Calculated properties

Formula; Symmetry; Method; Remark; CBM effective mass [mₑ]
CrGe2; P6222; HSE06; -; 1.21
Au2SrBa4S8; I4/mmm; TASK; -; 0.40
Ag2BaTe2; P-3m1; WC; -; 0.10
AlIn4AsP4; R3m; SOGGA; -; 0.06
AuAgK6O2; P-6m2; mTASK; -; 2.82
Zn4HgSSe4; R3m; r2SCAN; -; 0.10
NaK2I3; Immm; vdW-DF; -; 0.33
CdLi2SiSe2Te2; Fmm2; LDA; doubtful; 0.23
Ga2Al4P5As; P3m1; mTASK; -; 0.35
B5P3AsSb; R3m; r2SCAN; doubtful: the gap is so narrow that the bands may be inverted; 0.33
KNa2PS4; I-42m; r2SCAN+SOC; -; 0.71
Ga5P3Se3; Pmm2; optB88-vdW; doubtful; 0.11
RbPBr6; C2/m; HSE06; -; 0.69
RbKH2F4; I422; r2SCAN; -; 0.55
TaMg4PN6; Cm; rVV10; doubtful; 0.93
GeB2ZrS3O3; P1; r2SCAN+rVV10; -; 1.72
BeHgSi2P4; I-4; PBEsol; -; 0.42
Zn5CdMgS7; R3m; r2SCAN+D3(BJ); -; 0.22
MoPb3O6; R-3; r2SCAN; -; 0.52
Cs2SrS2O8; R-3m; PBEsol; -; 0.46
GdLiO2; R-3m; PBEsol+SOC; -; 0.44
Sn2Li2TlCsS4; Cm; PBEsol; doubtful; 0.54
PbSr4Se5; I4/m; PBEsol; doubtful; 0.41
KSbTe2; R3m; HSE06; -; 0.16
Zn4MgSeTe4; R3m; r2SCAN; -; 0.17
Li2AcBS4; I-42m; r2SCAN; -; 0.44
Zn4MgSe3Te2; R3m; N12; -; 0.11
K3SeO4H; P-43m; LDA; -; 1.93
Ba2SiSe5; Cm; r2SCAN; -; 1.00
Ni4ZrTiHfSb4; I-4; PBEsol; doubtful: two programs disagree under PBEsol; 1.47
BiAl2SbO8; Immm; PBEsol; -; 0.19
InNaS2; C2; LDA; -; 0.18